Simulation summary

tetragonal SrMgMnPt2 [I-4m2] | HSE06 (remark: not the ground state) | lowest optical phonon at the zone centre (negative if imaginary): 86.45 cm⁻¹
tetragonal K5AgO2S [P4/mmm] | SevenNet-l3i5 (machine-learned potential) | lowest optical phonon at the zone centre (negative if imaginary): 33.55 cm⁻¹
Y2AlSi2 [Immm], +0.5% biaxial strain in the (001) plane | PBEsol | lowest optical phonon at the zone centre (negative if imaginary): 140.8 cm⁻¹
tetragonal Pt5Li [P4/mmm] | r2SCAN | lowest optical phonon at the zone centre (negative if imaginary): 41.44 cm⁻¹
cubic ScAgZnAl [F-43m], (001) biaxial strain, ε = +3% | r2SCAN | lowest optical phonon at the zone centre (negative if imaginary): 115.5 cm⁻¹
rhombohedral Cd2Zn3S2Te3 [R3m], P = 1 GPa | Stillinger-Weber (force field) | lowest optical phonon at the zone centre (negative if imaginary): 36.30 cm⁻¹
Na2Sc2S3Te [C2], on the lattice of Na2Al2S3Te | r2SCAN | lowest optical phonon at the zone centre (negative if imaginary): 62.95 cm⁻¹ | mean electronic relative permittivity: 4.809 | long-wavelength refractive index (mean over directions): 2.193
rhombohedral Hg2Cd3S3Te2 [R3m] | PBEsol | lowest optical phonon at the zone centre (negative if imaginary): 16.38 cm⁻¹
rhombohedral ScY2Ga2N5 [R3m] | r2SCAN | lowest optical phonon at the zone centre (negative if imaginary): 15.28 cm⁻¹
tetragonal BaZn2GaSi [I4mm] | PET-OMat-S (machine-learned potential) | lowest optical phonon at the zone centre (negative if imaginary): 70.03 cm⁻¹
trigonal sulfur [P3_221], shear strain of +2.4% between the [1-100] and [11-20] directions | HSE06+D3 | lowest optical phonon at the zone centre (negative if imaginary): 18.33 cm⁻¹
tetragonal W3Mo3Pt2 [P-4m2] | PBEsol | lowest optical phonon at the zone centre (negative if imaginary): 104.6 cm⁻¹
rhombohedral Ga2N [R-3m] | r2SCAN | lowest optical phonon at the zone centre (negative if imaginary): 27.44 cm⁻¹
NaBiSeTe [R3m] | PBEsol | lowest optical phonon at the zone centre (negative if imaginary): 76.21 cm⁻¹ | mean electronic relative permittivity: 12.52 | mean lattice thermal conductivity at 300 K: 1.393 W/(m K) | lattice thermal conductivity across the c axis at 300 K: 1.649 W/(m K) | lattice thermal conductivity along the c axis at 300 K: 0.882 W/(m K) | mean lattice thermal conductivity at 300 K with a single isotope of each element: 1.400 W/(m K)
orthorhombic WIrO4 [Cmmm] | PBEsol | lowest optical phonon at the zone centre (negative if imaginary): 111.1 cm⁻¹
MgYPt2 [Fm-3m] | HISS | lowest optical phonon at the zone centre (negative if imaginary): 64.53 cm⁻¹